Computed values

We ran MGGAC on a bromine-on-iodine substitution (BrI) (site 2 of 2) in a sheet of Bi2I2STe (1/12 substitution) (remark: doubtful) and found that its EA is 4.60 eV. When a sheet of PdSeO3 in C2/m (3 layers) is calculated with optB88-vdW, the EA is 4.66 eV. We ran DFT (LDA) on the (100) surface of KLiZnTe2 in C2/m (18.0 Å film) and found that its EA is 2.63 eV. We ran DFT-HSE06 on a (010)-oriented Cu3F2O2 surface in P21/c, #14 (t_film = 9.0 Å) and found that its EA is 4.04 eV.